Simulation summary

- silanol-terminated SiO₂ (α-cristobalite, (101) face) with 4.9 single ≡Si–OH sites per nm², surface O atom (bonded to Si, and to Si of the adsorbate; level with the adsorbate-free surface's top heavy atom) beside the adsorbed product of the step O-SiMe2(NMe2)* + H2O2 → O-SiMe2(OOH)* + HNMe2 (earlier: SiMe2(NMe2)2 binds at O-H and loses NMe2 as HNMe2), 0.61 nm⁻² coverage: r2SCAN on r2SCAN+rVV10 geometries (remark: the product may have lower forms) net Bader charge of the oxygen atom in the ground state -1.63 e, Q_Bader of O (final state, incl. core-hole charge) -0.91 e
- hydroxylated (1̄11) surface of monoclinic HfO₂ with 2.3 terminal and 2.3 bridging OH groups per nm², surface O atom (bonded to 3 Hf, and to Hf of the adsorbate; 1.3 Å below the adsorbate-free surface's top heavy atom) beside the adsorbed product of the step O-Hf(NEtMe)3* + H2O → O-Hf(NEtMe)2(OH)* + HNEtMe (earlier: Hf(NEtMe)4 binds at O-H and loses NEtMe as HNEtMe), 0.76 nm⁻² coverage: r2SCAN on r2SCAN+rVV10 geometries (remark: the product may have lower forms) net Bader charge of the oxygen atom in the ground state -1.36 e, Q_Bader of O (final state, incl. core-hole charge) -0.83 e
- hydroxylated α-Al2O3(0001), with 15.3 bridging OH per nm², O atom (in AlClHO; bonded to H and Al; accepting an H bond from O) of the adsorbed product of the step O-AlCl2* + H2O → O-AlCl(OH)* + HCl (earlier: AlCl3 monomer binds at O-H and loses Cl as HCl), coverage 0.73 per nm²: r2SCAN on r2SCAN+rVV10 geometries (remark: the product may have lower forms) net Bader charge of the oxygen atom in the ground state -1.46 e, Q_Bader of O (final state, incl. core-hole charge) -0.87 e, screening electrons gained by the adsorbate with the core hole (Bader count, which overstates charge transfer) 0.14
- hydroxylated wurtzite ZnO(10-10), with 3.0 terminal OH, 3.0 bridging OH and 3.0 H2O per nm², surface O atom (bonded to H and 3 Zn; donating an H bond to O; 1.6 Å below the surface's top heavy atom; one of 4 alike): r2SCAN on r2SCAN+rVV10 geometries net Bader charge of the oxygen atom in the ground state -1.30 e, Q_Bader of O (final state, incl. core-hole charge) -0.83 e
- am-InGaZnO₄ with a surface OH concentration of 6.9 per nm², surface O atom (bonded to 2 H and In; donating an H bond to O; 0.2 Å above the adsorbate-free surface's top heavy atom) beside reacted H2S (split into SH (on Zn) and H (on O)), 0.86 nm⁻² coverage: r2SCAN on r2SCAN+rVV10 geometries (remark: one small patch, and a learned potential made the glass; the surface is metastable, as it has a lower form; other products may be lower) net Bader charge of the oxygen atom in the ground state -1.36 e, Q_Bader of O (final state, incl. core-hole charge) -0.90 e
- monoclinic O₂Zr, Ge–O defect pair (Ge(Zr)–Oᵢ), defect charge +2, O site with CN = 3, host d(O–Zr) = 2.05–2.16 Å: r2SCAN Bader charge of one O atom 1.4 Å from the defect center -0.69 e, Bader charge of one O atom 1.8 Å from the defect center -0.69 e, Bader charge of one O atom 2.0 Å from the defect center -1.32 e, Bader charge of one O atom 2.1 Å from the defect center -0.75 e, Bader charge of one Zr atom 2.1 Å from the defect center 2.66 e, Bader charge of one O atom 2.2 Å from the defect center -1.29 e